bare Ru(0001), reaction HfCp(NMe2)3 → Hf(C5H5)(NMe2)2* + NMe2* (HfCp(NMe2)3 = (cyclopentadienyl)tris(dimethylamido)hafnium) at a full inhibitor layer of butanal (bound by butanal → C4H7O* + ½ H2; 3.8 per nm²), 1.57 nm² cell by r²SCAN+rVV10 (remark: an unconfirmed saddle) => Bader atomic charge of the Ru atom taking part in the reaction, at the transition state 0.23 e, Bader atomic charge of the Hf atom taking part in the reaction, at the transition state 2.25 e, Bader atomic charge of the N atom taking part in the reaction, at the transition state -1.06 e